Task: estimate the r2SCAN result for CMoV (space group P21/m).
Answer: mean bond length between the Mo site and its 3 nearest neighbours 2.111 Å

Task: estimate the r2SCAN result for CMo2NTa2 (space group Pm).
Answer: mean bond length between the Mo site and its 3 nearest neighbours 2.131 Å